Computed values

crystal, symmetry, case, functional, remark, result, measured
Cu4Pt5Mo (101), P4/mmm, film 5.4 angstroms in thickness, r2SCAN+D3(BJ)+SOC, -, calculated energy gap 0.00 eV, -
Mo5Nb4Ti (101), P4/mmm, film 12.5 angstroms in thickness, HISS, doubtful: it includes the strain energy of another functional's geometry, γ_surf 2.98 J/m2, -
Cu3AsSe4, I-42m, "Cd at the Cu position (site 1 of 2), 6.67% Cd doping", MVS, "doubtful: the average over energy may be far from the value at the Fermi level itself, and can even change the other way", mean density of states in a window of roughly ±0.4 eV centred on EF 0.274 states/eV per atom, -
ZnAgPt2Sc4 (11-20), R-3m, film 9.3 angstroms in thickness, HISS, doubtful: it includes the strain energy of another functional's geometry, γ_surf 1.32 J/m2, -
Al16Rh15Co, Fm-3m, -, LDA, -, mean density of states in a window of roughly ±0.4 eV centred on EF 0.355 states/eV per atom, -
RbK5As2, P3m1, "neutral Cu interstitial, 24-atom cell, from the pure elements", PET-OMat-S+D3(BJ) (machine-learned potential), -, formation enthalpy 1.38 eV, -
Fe3CoP4, Pm, "Mn substituting for Co, 1 in 4", r2SCAN, "doubtful: the average over energy may be far from the value at the Fermi level itself, and can even change the other way", DOS spin polarization near EF -19.97 %, -
8H-SiC, -, "Se at the C position (site 4 of 4), 12.5% Se doping", AM05, doubtful, net spin magnetic moment per cell 0.171 μ_B; largest on-site spin moment 0.056 μ_B, -
α-MoB2, -, "Zn at the Mo position, on 1 of 8 sublattice sites", PBEsol, -, substitution energy 1.91 eV, -
PdCo4Sc5, P4/mmm, -, MACE-MPA-0 (machine-learned potential), -, Voigt–Reuss–Hill shear modulus 51.62 GPa; modulus of elasticity (Hill average) 135.2 GPa; stiffness matrix element C11 211.4 GPa; stiffness matrix element C12 66.08 GPa; stiffness matrix element C13 81.50 GPa; stiffness matrix element C33 187.0 GPa, -
Ag2ZnSnS4, I-42m, "Cu substituting for Ag, 1 in 8", HSE06, -, calculated maximum gap around the Fermi energy 1.296 eV; calculated energy gap between occupied and unoccupied states 1.296 eV, -
CdI2, R-3m, "2D sheet, 4 ML", HSE06+D3, -, calculated energy gap 3.37 eV, bulk CdI2 (phase not stated): band gap 3.1 eV (bulk)
Tl3SbAs2Te6, C2/m, -, SevenNet-l3i5 (machine-learned potential), -, average volume per atom 32.7 Å^3/atom, -
Zn5MgS5Se, Pm, "neutral missing S atom (site 2 of 5), 24-atom cell, chemical potentials of the pure elements", r2SCAN+D4, -, formation enthalpy 4.35 eV, -
NbTeS, P2/m, -, LDA, -, calculated energy gap 0.00 eV, -
Ca4Sr2Ba (11-20), P3m1, film 10.0 angstroms in thickness, HSE06, -, electron work function 2.62 eV, -
Ga6InP7, R3, "neutral missing P atom (site 3 of 3), 28-atom cell, chemical potentials of the pure elements", SOGGA, doubtful: it includes the strain energy of another functional's geometry, formation enthalpy 3.18 eV, -
Pd4La3Ge4, C2/m, "As at the Ge position (5-fold site), on 1 of 12 sublattice sites", PBEsol, -, unit-cell parameter a 6.013 Å; unit-cell parameter b 25.17 Å; c 4.151 Å; mean distance between the dopant and its 5 nearest neighbours 2.548 Å; ΔV/V (per-atom volumes) 0.050 %, -
heazlewoodite (Ni3S2), -, "(0001) facet, film 4.7 angstroms in thickness", PET-OMat-S (machine-learned potential), -, γ_surf 1.15 J/m2, -
CoFe2, -, "(001) slab, parent-cubic {110} orientation, thickness of about 12 Å, with replacement of the outermost iron by manganese", vdW-DF-C09, -, mean density of states in a window of roughly ±0.2 eV centred on EF 1.498 states/eV per atom; DOS spin polarization near EF 13.33 %; largest on-site spin moment 2.409 μ_B, -
WTe2, P-6m2, "2D sheet, 3 ML", r2SCAN, -, hole effective mass mh* harmonically averaged over directions 0.396 m₀, -
Fe3RuTi4 (110), P4/mmm, film 4.2 angstroms in thickness, PBEsol, -, mean density of states in a window of roughly ±0.2 eV centred on EF 1.234 states/eV per atom, -
Ga4In12P4As11Te, P3m1, -, r2SCAN, -, unit-cell parameter a 8.492 Å; c 13.83 Å, -
Zn4Mg4S3O2SeTe2, Pmm2, -, PBEsol, -, average volume per atom 20.7 Å^3/atom, -
Pt2Ni3Co3Fe6, Amm2, -, PBEsol, -, density ρ 11.01 g cm⁻³; mean nearest-neighbor separation 2.430 Å; unit-cell parameter a 3.978 Å; unit-cell parameter b 3.978 Å; c 20.56 Å; mean Co–neighbor distance (8 nearest neighbors) 2.453 Å, -
ordered Sn0.5Ge2.5C, P1, -, r2SCAN, "doubtful: the average over energy may be far from the value at the Fermi level itself, and can even change the other way", mean density of states in a window of roughly ±0.4 eV centred on EF 0.040 states/eV per atom, -
ordered Cd0.25Hg0.5Zn0.25S, R3m, "neutral missing S atom (next to 3 Cd and 1 Hg), 32-atom host supercell", GW (G0W0 from HSE06), -, calculated maximum gap around the Fermi energy 1.797 eV; calculated energy gap between occupied and unoccupied states 1.797 eV, -
ilmenite NiTiO3, R-3, "W substituting for Ti, 1 in 8", AM05, not the ground state; doubtful: it includes the strain energy of another functional's geometry, substitution energy 3.25 eV, -
Ni3PtCo4, Pmma, "neutral missing Co atom (site 2 of 2), 32-atom host supercell", r2SCAN, -, average outward displacement of the defect's nearest neighbors -0.014 Å; largest displacement magnitude among host-lattice atoms 0.068 Å, -
Zn3AgLa4, P4/mmm, "Sc at the La position (next to 4 Ag, 6 La and 4 Zn), on 1 of 16 sublattice sites", LDA, -, mean density of states in a window of roughly ±0.4 eV centred on EF 0.953 states/eV per atom, -
Al2Ru, I4/mmm, "Zr at the Ru position, on 1 of 9 sublattice sites", TPSS, doubtful: it includes the strain energy of another functional's geometry, substitution energy 3.21 eV, -
MnMoV2 (110), F-43m, film 6.2 angstroms in thickness, SevenNet-0 (machine-learned potential), -, γ_surf 2.99 J/m2, -